Relaxed structures from a DFT study of a Ge vacancy near the interface of SiO2 on Ge(001)

They can include metastable forms and reference structures, such as a clean host or a free molecule. Learned potentials proposed many of the starting structures, and made any amorphous part.

A periodic cell (Ge95H4O71Si30, charge -4), relaxed in HSE06:
200
Lattice="11.3532 0 0 0 11.3532 0 -0.0758 -0.4005 28.642" pbc="T T T"
O 0.022 5.669 0.35
O 5.669 11.193 0.349
Ge 9.852 10.068 0.701
Ge 6.957 6.861 0.77
Ge 10.303 4.36 0.872
Ge 6.722 1.092 1.025
Ge 3.674 3.653 1.046
Ge 4.541 10.026 1.043
Ge 2.024 1.822 1.128
Ge 1.166 6.756 1.15
Ge 8.465 5.461 2.131
Ge 11.209 8.534 2.181
Ge 0.071 2.714 2.297
Ge 5.682 8.307 2.307
Ge 8.455 11.253 2.285
Ge 5.495 2.694 2.356
Ge 2.742 5.43 2.426
Ge 2.889 11.26 2.374
Ge 7.063 4.086 3.639
Ge 9.848 6.979 3.594
Ge 9.927 1.295 3.665
Ge 4.225 6.901 3.708
Ge 7.123 9.737 3.721
Ge 1.372 9.803 3.657
Ge 4.263 1.233 3.881
Ge 1.353 4.077 3.88
Ge 8.482 2.681 5.088
Ge 5.67 5.495 5.11
Ge 11.255 5.573 5.115
Ge 2.781 8.348 5.082
Ge 8.506 8.32 5.137
Ge 11.327 11.205 5.106
Ge 2.803 2.648 5.239
Ge 5.703 11.134 5.178
Ge 9.871 4.114 6.524
Ge 1.376 6.935 6.54
Ge 7.065 6.914 6.544
Ge 4.214 9.733 6.534
Ge 9.932 9.752 6.537
Ge 1.366 1.228 6.592
Ge 7.112 1.233 6.557
Ge 4.26 4.083 6.575
Ge 11.292 2.682 7.948
Ge 5.63 8.313 7.948
Ge 5.663 2.633 7.977
Ge 2.81 5.505 7.957
Ge 8.465 5.49 7.967
Ge -0.016 8.345 7.983
Ge 2.807 11.152 7.964
Ge 8.515 11.156 7.971
Ge 4.234 1.198 9.397
Ge 9.917 1.24 9.382
Ge 1.399 4.054 9.376
Ge 7.079 4.057 9.392
Ge 4.234 6.906 9.391
Ge 9.898 6.898 9.383
Ge 7.047 9.737 9.366
Ge 1.406 9.752 9.405
Ge 0.012 -0.141 10.799
Ge 2.802 2.612 10.809
Ge 8.453 2.592 10.799
Ge -0.025 5.467 10.791
Ge 5.637 5.452 10.787
Ge 8.458 8.313 10.787
Ge 2.858 8.359 10.801
Ge 5.64 11.119 10.831
Ge 9.871 9.804 12.133
Ge 4.319 3.949 12.21
Ge 9.919 3.982 12.181
Ge 1.424 6.92 12.152
Ge 7.027 6.891 12.222
Ge 1.499 1.125 12.314
Ge 7.006 1.232 12.263
Ge 4.19 9.767 12.327
Ge 2.857 5.424 13.481
Ge 8.469 5.402 13.543
Ge -0.022 8.406 13.479
Ge 0.004 2.576 13.618
Ge 8.377 11.071 13.629
Ge 5.683 8.364 13.7
Ge 5.376 2.31 13.807
Ge 3.126 0.04 13.939
Ge 9.925 6.905 14.782
Ge 7.017 3.902 14.864
Ge 9.884 1.121 15.009
Ge 1.512 3.997 14.958
Ge 4.185 6.849 14.994
Ge 1.465 9.72 14.981
Ge 6.78 9.998 15.254
Ge 0.454 5.982 16.051
Ge 8.582 8.475 16.106
Ge 2.246 7.733 16.209
Ge 3.17 2.624 16.345
Ge 8.755 2.875 16.253
Ge 5.467 5.164 16.269
Ge 11.031 10.741 16.386
H 9.825 3.932 16.549
O 4.27 4.006 16.822
O 9.927 9.427 16.766
O 8.174 7.565 17.61
O 10.998 5.786 17.661
H 2.535 8 17.69
O 5.969 1.145 17.799
O 1.956 2.856 17.754
O 6.254 5.718 17.803
O 8.335 2.338 17.912
O 5.652 8.216 18.004
O 11.28 -0.164 18.127
O 4.178 10.4 18.076
Ge 4.191 0.882 18.189
Si 6.82 7.13 18.331
Si 6.998 1.974 18.706
Si 5.052 9.38 18.931
Si 2.237 3.537 19.146
O 1.562 4.993 19.248
Si 0.174 5.776 19.159
O 6.343 3.308 19.337
O 8.872 10.534 19.266
O 3.767 3.828 19.543
Si 10.452 10.867 19.457
O 0.518 7.265 19.693
O 6.277 10.094 19.698
O 7.352 1.114 20.046
O 7.109 7.158 19.972
O 10.425 5.079 20.125
O 4.201 8.643 20.102
Si 7.575 10.884 20.151
Si 5.175 3.859 20.254
O 10.98 9.614 20.326
O 1.651 2.608 20.36
O 10.62 0.777 20.459
O 5.501 5.356 20.716
Si 0.46 8.376 20.834
Si 6.828 6.113 21.169
O 9.402 2.897 21.287
Si 9.559 4.498 21.331
O 8.096 5.138 21.317
O 1.907 8.944 21.3
Si 3.399 8.352 21.433
O 5.062 3.051 21.665
O 3.249 6.755 21.66
O 7.798 10.554 21.73
Si 10.303 1.64 21.756
Si 1.572 2.96 21.917
O 1.617 4.59 22.046
O 11.165 7.674 22.159
O 0.268 2.226 22.492
O 10.313 4.809 22.743
Si 2.611 5.694 22.685
O 6.506 6.642 22.7
O 4.146 9.037 22.707
O 2.809 2.442 22.82
O 9.594 0.725 22.895
Si 8.139 0.061 23.044
Si 4.182 3.279 22.988
O 7.121 1.292 23.314
O 3.816 4.826 23.344
O 4.838 0.131 23.559
O 1.739 6.574 23.728
Si 0.369 7.447 23.654
Si 4.358 10.005 23.971
Si 5.785 1.263 24.205
O 5.035 2.681 24.203
Si 9.882 5.264 24.214
O 8.292 5.418 24.164
Si 7.052 6.425 24.215
O 0.645 8.914 24.261
O 7.996 10.407 24.304
O 10.615 6.67 24.533
O 7.578 7.857 24.716
O 2.944 10.217 24.71
O 5.536 9.439 24.941
Si 7.143 9.339 25.159
O 10.211 4.203 25.395
O 6.115 5.776 25.399
Si 1.642 9.531 25.35
O 6.148 0.989 25.766
O 8.328 2.45 26.038
O 0.797 10.593 26.232
O 2.186 8.32 26.271
Si 9.211 3.705 26.571
H 9.67 8.027 26.626
Si 6.906 2.053 26.726
O 7.598 9.486 26.713
O 6.026 3.431 26.778
Si 6.527 4.979 26.776
O 8.155 4.907 26.922
Si 8.665 8.578 27.558
Si 0.813 10.851 27.835
O 9.966 3.25 27.908
Si 2.453 8.346 27.858
O 1.673 0.834 28.091
O 5.926 5.685 28.105
O 7.213 1.471 28.179
H 3.921 3.577 28.235
O 3.957 8.801 28.189
O 2.095 6.903 28.433
O 7.949 7.417 28.387
O 1.476 9.501 28.488
O 10.743 -0.362 28.569

A periodic cell (Ge95H4O71Si30, charge -4), relaxed in HSE06:
200
Lattice="11.3532 0 0 0 11.3532 0 -0.0758 -0.4005 28.642" pbc="T T T"
O 11.346 5.705 0.363
O 5.641 11.227 0.355
Ge 9.829 10.102 0.684
Ge 6.937 6.865 0.773
Ge 10.279 4.391 0.884
Ge 4.516 10.056 1.047
Ge 6.694 1.117 1.053
Ge 1.993 1.844 1.106
Ge 3.64 3.686 1.051
Ge 1.137 6.788 1.169
Ge 8.43 5.477 2.145
Ge 11.174 8.575 2.182
Ge 0.049 2.745 2.3
Ge 5.664 8.335 2.302
Ge 8.436 11.279 2.288
Ge 5.46 2.727 2.367
Ge 2.709 5.459 2.448
Ge 2.86 11.295 2.375
Ge 9.81 7.019 3.596
Ge 9.896 1.336 3.672
Ge 7.024 4.119 3.658
Ge 4.197 6.945 3.716
Ge 1.337 9.845 3.663
Ge 7.096 9.77 3.728
Ge 4.224 1.272 3.892
Ge 1.316 4.108 3.901
Ge 8.448 2.722 5.103
Ge 5.636 5.541 5.125
Ge 11.219 5.617 5.124
Ge 2.749 8.395 5.092
Ge 8.474 8.36 5.148
Ge 11.299 11.253 5.115
Ge 5.665 11.174 5.185
Ge 2.772 2.69 5.254
Ge 9.832 4.168 6.542
Ge 9.893 9.809 6.546
Ge 1.335 1.276 6.61
Ge 7.067 1.286 6.568
Ge 4.217 4.139 6.59
Ge 1.335 6.99 6.552
Ge 7.032 6.962 6.562
Ge 4.176 9.782 6.556
Ge 5.627 2.697 7.99
Ge 11.259 2.741 7.955
Ge 8.431 5.549 7.996
Ge 2.768 5.566 7.973
Ge 5.594 8.361 7.966
Ge 11.299 8.407 7.996
Ge 2.769 11.204 7.993
Ge 8.474 11.216 7.977
Ge 4.195 1.271 9.413
Ge 9.872 1.311 9.385
Ge 1.352 4.125 9.39
Ge 7.031 4.124 9.42
Ge 4.191 6.962 9.415
Ge 9.865 6.97 9.411
Ge 1.356 9.812 9.437
Ge 7.007 9.799 9.372
Ge 11.306 -0.06 10.812
Ge 2.753 2.69 10.82
Ge 8.429 2.671 10.814
Ge 5.581 5.507 10.832
Ge 11.297 5.545 10.823
Ge 2.813 8.415 10.827
Ge 8.417 8.392 10.806
Ge 5.612 11.192 10.832
Ge 9.871 4.082 12.212
Ge 1.404 6.974 12.206
Ge 6.981 6.973 12.233
Ge 9.828 9.881 12.165
Ge 1.423 1.233 12.318
Ge 6.974 1.311 12.264
Ge 4.242 4.017 12.264
Ge 4.135 9.867 12.316
Ge 11.313 8.505 13.497
Ge 2.803 5.482 13.592
Ge 8.405 5.486 13.578
Ge 8.366 -0.14 13.67
Ge -0.019 2.707 13.668
Ge 5.599 8.43 13.678
Ge 5.308 2.351 13.811
Ge 3.074 0.146 13.904
Ge 9.907 6.994 14.782
Ge 6.947 3.951 14.87
Ge 1.446 9.833 14.999
Ge 9.866 1.264 15.068
Ge 1.458 4.066 15.127
Ge 4.168 6.953 15.053
Ge 6.832 9.961 15.194
Ge 0.414 6.112 16.107
Ge 2.216 7.852 16.249
Ge 8.632 8.548 16.161
Ge 3.443 2.796 16.298
Ge 8.704 3.013 16.303
Ge 5.505 5.295 16.311
Ge 11.046 10.897 16.415
Ge 4.899 0.094 16.572
H 9.758 4.099 16.556
O 9.905 9.606 16.766
O 4.189 4.325 16.979
O 6.22 1.059 17.404
O 6.532 5.71 17.737
O 10.921 6.035 17.715
O 8.267 7.737 17.707
H 2.497 8.142 17.729
O 2.571 2.34 17.869
O 8.29 2.548 17.986
O 4.431 10.411 18.044
O 5.685 8.083 18.128
O 11.293 -0.034 18.164
Si 6.967 7.117 18.387
Si 6.922 1.915 18.545
O 1.332 4.53 18.774
Si 5.149 9.346 18.971
O 5.955 3.086 19.088
Si 2.279 3.277 19.108
Si 0.181 5.59 19.116
O 8.957 10.569 19.335
Si 10.559 10.744 19.47
O 3.573 3.913 19.833
O 6.424 9.923 19.768
O 7.223 1.064 19.896
O 0.814 6.874 19.892
O 11.097 9.281 19.918
O 7.323 7.038 20.007
O 10.422 4.914 20.081
O 4.155 8.743 20.095
Si 5.111 3.804 20.209
Si 7.619 10.89 20.159
O 1.577 2.426 20.316
O 5.597 5.296 20.508
O 10.834 0.391 20.727
Si 0.519 8.19 20.765
Si 6.922 5.939 21.116
O 9.559 2.657 21.207
Si 9.593 4.271 21.285
O 8.093 4.84 21.27
O 1.889 8.849 21.337
Si 3.414 8.327 21.425
O 3.344 6.713 21.587
O 5.215 3.069 21.663
O 7.86 10.674 21.747
Si 10.444 1.457 21.851
Si 1.624 2.873 21.857
O 1.648 4.514 21.915
O 11.081 7.691 22.107
O 0.377 2.138 22.557
Si 2.63 5.641 22.559
O 6.544 6.458 22.631
O 2.916 2.383 22.684
O 10.309 4.635 22.706
O 4.161 9.002 22.702
Si 4.25 3.255 22.937
Si 8.174 0.079 23.12
O 9.655 0.702 23.055
O 3.814 4.786 23.272
O 7.155 1.306 23.393
O 4.875 0.092 23.586
O 1.725 6.536 23.561
Si 0.352 7.407 23.572
Si 4.361 9.967 23.971
O 8.319 5.342 24.136
Si 5.792 1.244 24.243
O 5.034 2.658 24.198
Si 9.905 5.16 24.166
Si 7.074 6.34 24.16
O 0.637 8.843 24.248
O 7.968 10.368 24.32
O 10.638 6.572 24.445
O 7.565 7.806 24.598
O 2.929 10.177 24.676
O 5.518 9.373 24.947
Si 7.127 9.259 25.133
Si 1.629 9.491 25.328
O 10.226 4.141 25.385
O 6.131 5.733 25.357
O 6.124 0.985 25.811
O 8.322 2.431 26.062
O 0.793 10.573 26.197
O 2.18 8.301 26.271
Si 9.215 3.689 26.573
H 9.696 7.991 26.644
O 7.571 9.359 26.689
Si 6.898 2.052 26.756
O 6.026 3.435 26.796
Si 6.538 4.978 26.76
O 8.166 4.905 26.896
Si 8.677 8.536 27.568
Si 0.792 10.858 27.8
O 9.964 3.265 27.922
Si 2.437 8.358 27.862
O 1.648 0.843 28.069
O 5.934 5.727 28.062
O 7.21 1.487 28.212
H 3.902 3.638 28.249
O 3.935 8.831 28.191
O 8.016 7.377 28.442
O 10.713 -0.346 28.512
O 2.084 6.923 28.459
O 1.449 9.513 28.471

A periodic cell (Ge191H8O142Si60), relaxed in HSE06:
401
Lattice="11.3532 11.3532 0 -11.3532 11.3532 0 -0.0758 -0.4005 28.642" pbc="T T T"
O -0.017 5.704 0.39
O -5.714 11.203 0.382
O 5.636 11.211 0.4
O -0.02 17.049 0.38
Ge -1.526 10.11 0.613
Ge 9.833 10.111 0.639
Ge -4.429 6.876 0.782
Ge -4.421 18.224 0.81
Ge -1.07 4.38 0.896
Ge -1.079 15.731 0.888
Ge -4.675 12.468 1.042
Ge 3.654 3.687 1.053
Ge -6.85 10.038 1.051
Ge 4.511 10.04 1.076
Ge 6.698 12.46 1.054
Ge -9.353 13.196 1.096
Ge 2.005 13.191 1.106
Ge 3.656 15.039 1.054
Ge 1.139 18.137 1.149
Ge 1.145 6.79 1.154
Ge -2.912 5.491 2.155
Ge -0.184 8.583 2.156
Ge -2.915 16.828 2.17
Ge -0.182 19.929 2.162
Ge 0.062 2.733 2.308
Ge -5.707 8.327 2.323
Ge 5.658 8.33 2.345
Ge -2.91 11.272 2.258
Ge 8.449 11.267 2.284
Ge 0.058 14.087 2.306
Ge 2.724 5.463 2.438
Ge -8.503 11.291 2.373
Ge 2.857 11.294 2.397
Ge -5.894 14.079 2.382
Ge 5.47 14.087 2.38
Ge 2.722 16.818 2.435
Ge -1.538 7.037 3.595
Ge -1.538 18.385 3.598
Ge 4.191 6.94 3.734
Ge -4.259 9.777 3.712
Ge 1.321 9.844 3.662
Ge 7.105 9.775 3.736
Ge -1.465 12.681 3.66
Ge 9.9 12.683 3.667
Ge -4.328 15.471 3.667
Ge 7.033 15.487 3.663
Ge 4.187 18.299 3.727
Ge 1.327 21.197 3.653
Ge 1.327 4.118 3.889
Ge -7.138 12.624 3.889
Ge 4.228 12.637 3.906
Ge 1.324 15.477 3.888
Ge -0.128 5.627 5.122
Ge 2.744 8.399 5.098
Ge -0.065 11.259 5.12
Ge 11.305 11.257 5.118
Ge -2.9 14.076 5.107
Ge 8.467 14.084 5.101
Ge -5.714 16.892 5.136
Ge 5.639 16.907 5.133
Ge -0.128 16.985 5.127
Ge 2.745 19.761 5.095
Ge -2.88 8.377 5.153
Ge -5.682 11.183 5.184
Ge 5.69 11.191 5.202
Ge -2.866 19.724 5.166
Ge -8.577 14.052 5.257
Ge 2.768 14.066 5.268
Ge -1.506 4.175 6.545
Ge 4.182 9.796 6.545
Ge -1.519 15.536 6.539
Ge 1.342 1.283 6.609
Ge -4.32 6.979 6.568
Ge 1.337 6.99 6.557
Ge 7.036 6.968 6.561
Ge -7.174 9.794 6.552
Ge -1.468 9.82 6.553
Ge -4.286 12.646 6.57
Ge 1.313 12.65 6.613
Ge 7.112 12.647 6.582
Ge -7.127 15.49 6.595
Ge 4.233 15.507 6.596
Ge 1.344 18.357 6.556
Ge -1.439 21.168 6.555
Ge -0.065 2.752 7.972
Ge -2.91 5.561 7.994
Ge 2.781 5.56 7.981
Ge -5.757 8.39 7.981
Ge -0.059 8.412 7.994
Ge 5.608 8.385 7.959
Ge -8.574 11.219 8.001
Ge -2.892 11.228 7.996
Ge 2.768 11.226 7.975
Ge 8.533 11.232 8.014
Ge -5.718 14.059 8.007
Ge -0.118 14.11 7.984
Ge 5.659 14.064 7.984
Ge -2.91 16.92 8.002
Ge 2.784 16.937 7.982
Ge -0.037 19.774 8.016
Ge -1.388 1.31 9.441
Ge 1.376 4.122 9.417
Ge -1.487 6.98 9.408
Ge 4.192 6.991 9.392
Ge -4.354 9.826 9.404
Ge 1.341 9.847 9.409
Ge 7.042 9.809 9.363
Ge -7.156 12.637 9.425
Ge 4.216 12.638 9.373
Ge -1.54 12.692 9.421
Ge -4.321 15.505 9.422
Ge 1.362 15.492 9.383
Ge 7.064 15.477 9.421
Ge -1.475 18.343 9.414
Ge 4.206 18.339 9.427
Ge -9.967 9.825 9.458
Ge -2.853 2.692 10.821
Ge -0.037 5.563 10.814
Ge 5.622 5.589 10.814
Ge -2.939 8.401 10.808
Ge 2.786 8.437 10.786
Ge 8.462 8.439 10.82
Ge 5.631 11.216 10.794
Ge -0.092 11.292 10.806
Ge 2.788 14.047 10.787
Ge -0.043 16.909 10.812
Ge 5.621 16.884 10.821
Ge 0.066 -0.059 10.933
Ge 2.808 2.706 10.877
Ge -8.549 8.413 10.866
Ge -5.77 11.222 10.883
Ge -2.988 14.066 10.891
Ge -1.399 4.076 12.226
Ge 4.231 4.164 12.232
Ge -4.322 6.951 12.242
Ge 7.023 7.026 12.232
Ge 1.352 7.059 12.183
Ge 4.193 9.834 12.231
Ge -1.582 9.911 12.18
Ge 9.872 9.904 12.226
Ge 7.081 12.599 12.203
Ge 1.372 12.65 12.238
Ge 4.215 15.437 12.215
Ge -1.459 15.454 12.206
Ge 1.39 18.326 12.225
Ge -7.145 9.803 12.357
Ge -4.497 12.705 12.369
Ge -9.774 12.615 12.491
Ge 2.812 5.645 13.546
Ge -0.106 8.527 13.511
Ge -2.888 16.898 13.545
Ge -0.026 19.841 13.544
Ge -2.875 5.484 13.565
Ge 5.648 13.971 13.596
Ge 2.812 16.867 13.614
Ge 0 2.681 13.739
Ge -5.744 8.331 13.715
Ge 5.59 8.441 13.677
Ge 2.745 11.2 13.682
Ge -3.002 11.28 13.687
Ge 8.454 11.261 13.741
Ge -0.039 14.049 13.665
Ge -6.012 14.072 13.901
Ge -8.288 11.152 14.132
Ge -1.45 6.996 14.829
Ge -1.422 18.338 14.84
Ge -4.281 15.463 14.938
Ge -4.26 4.03 14.963
Ge 1.393 4.273 14.99
Ge 4.169 7.03 15.089
Ge 1.32 9.771 15.104
Ge 7 9.805 15.141
Ge -4.432 9.852 15.123
Ge -1.476 12.633 15.067
Ge 4.191 12.612 15.052
Ge 1.34 15.531 15.068
Ge 4.153 18.272 15.137
Ge -1.451 1.302 15.204
Ge 1.389 21.049 15.193
Ge -8.002 14.514 16.087
Ge 0.405 6.196 16.216
Ge 0.359 17.467 16.219
Ge 5.623 5.458 16.322
Ge -2.728 8.491 16.276
Ge -6.325 11.126 16.271
Ge -2.664 14.298 16.336
Ge 3.042 14.327 16.327
Ge 5.509 16.598 16.32
Ge -2.637 19.838 16.284
Ge -2.562 3.087 16.44
Ge 2.256 7.894 16.352
Ge 2.227 19.117 16.414
Ge -0.382 10.916 16.481
Ge 11.072 10.921 16.525
Ge 5.567 11.248 16.54
H -1.499 4.18 16.586
O -1.48 9.584 16.827
O -1.433 20.986 16.794
O 4.306 4.404 16.881
O 4.245 15.499 16.874
H -1.705 15.308 16.971
O -5.812 12.631 17.104
O 6.691 12.323 17.375
O 2.616 2.458 17.584
O -4.803 5.557 17.738
O -6.873 10.194 17.705
O -3.335 13.352 17.671
O -0.48 6.031 17.755
O -3.193 7.688 17.759
H 2.534 8.245 17.812
O 4.627 10.471 17.843
O -4.768 17.154 17.773
O -0.528 17.32 17.759
O -3.021 19.136 17.844
O 2.435 13.669 17.862
H 2.509 19.381 17.89
O -3.039 2.794 18.125
O -5.824 7.819 18.097
O -0.036 -0.034 18.238
O 5.753 8.156 18.19
O -0.092 11.327 18.18
Si -4.8 13.152 18.286
Si -4.465 6.981 18.436
Si 7.009 7.176 18.509
O 1.388 4.592 18.642
Si 7.039 13.293 18.623
Si -6.258 9.194 18.823
O 1.159 15.753 18.805
Si 2.322 3.305 18.937
O -5.316 14.536 18.911
Si 5.18 9.443 18.971
O 5.783 14.214 19.008
Si 0.21 5.581 19.145
Si 2.209 14.595 19.164
Si 0.078 16.878 19.185
O 8.95 10.564 19.332
O -2.475 10.742 19.309
O -4.888 9.673 19.519
Si 10.553 10.693 19.526
Si -0.867 10.769 19.493
O 3.646 3.878 19.632
O -4.677 12.177 19.553
O 3.543 15.362 19.62
O 6.384 10.071 19.819
O 0.788 6.914 19.861
O -0.407 9.271 19.905
O 0.763 18.159 19.897
O -0.3 20.551 19.868
O -4.112 6.925 20.029
O -7.329 8.845 19.963
O 4.032 8.941 19.967
Si -3.914 10.842 20.017
O 7.358 12.485 19.976
O 1.615 2.424 20.105
O -0.84 4.832 20.1
Si 5.009 15.02 20.149
Si -6.183 15.188 20.082
O -1.069 16.242 20.107
O -4.022 18.434 20.111
Si 7.667 10.929 20.232
O 1.715 13.701 20.416
O -5.771 16.7 20.406
O 5.664 16.421 20.509
O -0.495 11.774 20.696
O -0.5 0.305 20.784
Si 0.449 8.222 20.753
Si 0.472 19.49 20.769
O -1.747 2.605 21.205
Si -4.429 5.797 21.151
O -1.91 13.962 21.177
Si -4.49 17.292 21.169
Si -1.693 4.214 21.318
O -3.185 4.789 21.264
Si -7.974 8.355 21.348
Si 3.356 8.438 21.335
O 1.819 8.929 21.256
Si -1.869 15.575 21.328
O -3.362 16.152 21.304
O 1.838 20.178 21.296
O 3.33 6.815 21.442
O -6.051 14.44 21.515
O 3.36 18.085 21.484
O -3.749 10.774 21.613
O 4.917 14.22 21.552
Si 1.687 2.884 21.664
O 1.709 4.532 21.689
O 7.951 10.672 21.792
Si -0.984 12.793 21.831
Si -0.85 1.43 21.874
Si 1.582 14.221 21.947
O 1.652 15.865 21.857
O -0.299 7.699 22.099
O -0.316 19.016 22.108
O 0.482 2.145 22.427
Si 2.655 5.675 22.386
O -8.353 13.749 22.444
O 0.266 13.523 22.54
Si 2.647 17.013 22.479
O -4.84 6.313 22.64
O -7.192 9.054 22.579
O 4.141 9.102 22.586
O -0.99 4.581 22.736
O 6.455 6.422 22.668
O -1.116 15.919 22.721
Si -7.048 14.633 22.777
O -1.788 11.947 22.946
O 2.776 13.773 22.928
Si 4.177 14.581 22.948
Si -3.303 11.415 23.026
O 3.858 4.818 23.058
O 9.734 12.072 23.112
Si 8.249 11.445 23.176
O 3.844 16.157 23.166
O 1.734 6.505 23.425
O -4.233 12.68 23.386
O 7.212 12.665 23.389
Si 0.373 7.386 23.546
O 4.886 11.503 23.539
O 1.745 17.912 23.478
O -6.514 11.461 23.563
Si 0.343 18.733 23.566
Si -7.03 9.972 23.901
Si 4.365 10.019 23.899
O -2.999 5.316 24.142
O -6.336 14.057 24.085
O 5.115 14.068 24.133
Si -1.412 5.134 24.19
Si -4.281 6.266 24.168
O 0.69 8.806 24.235
O -3.489 10.306 24.177
Si -5.612 12.627 24.215
Si 5.828 12.627 24.213
Si -1.481 16.48 24.185
O -3.063 16.703 24.151
Si -4.306 17.702 24.185
O 0.594 20.161 24.264
O -0.668 6.545 24.441
O 8.021 10.387 24.371
O -0.689 17.861 24.438
O -3.839 7.76 24.547
O 7.569 7.823 24.546
O -8.475 10.153 24.58
O 2.942 10.195 24.626
O 5.529 9.396 24.85
O -5.899 9.335 24.881
Si -4.29 9.216 25.052
Si 7.124 9.263 25.107
Si -9.741 9.482 25.304
Si 1.67 9.49 25.306
O -1.107 4.134 25.427
O -5.211 5.677 25.378
O -1.167 15.472 25.411
O -5.238 17.138 25.406
O -5.314 12.39 25.792
O 6.123 12.354 25.786
O -3.09 13.797 26.077
O 8.324 13.784 26.081
O -10.555 10.57 26.192
O 0.824 10.56 26.189
O 2.251 8.321 26.261
O 2.203 19.67 26.257
Si -2.133 3.682 26.598
H -1.735 7.889 26.623
O -3.808 9.349 26.602
Si -2.182 15.037 26.596
H -1.726 19.257 26.642
O 7.512 9.305 26.686
Si -4.525 13.432 26.747
Si -4.808 4.952 26.79
Si 6.899 13.389 26.76
O -5.379 14.825 26.809
Si -4.838 16.356 26.79
O -3.179 4.901 26.94
O 6.027 14.768 26.854
O -3.211 16.269 26.938
Si -2.727 8.534 27.508
Si 8.64 8.515 27.555
Si -10.545 10.858 27.79
Si 0.824 10.851 27.787
Si 2.437 19.707 27.845
Si 2.456 8.35 27.854
O -1.4 3.242 27.958
O -1.438 14.599 27.951
O -5.412 5.721 28.089
O 5.931 5.75 28.111
O -9.689 12.198 28.07
O 1.677 12.191 28.079
O -7.414 8.797 28.213
O 3.953 8.788 28.244
O 7.213 12.791 28.209
O -4.217 12.855 28.206
H 3.936 3.645 28.26
H 3.931 14.995 28.259
O 2.062 6.913 28.432
O 2.06 18.27 28.434
O -3.403 7.501 28.525
O -9.89 9.515 28.471
O 1.475 9.51 28.473
O -0.603 11.014 28.52
O 10.743 11.02 28.539
O -3.335 18.805 28.576
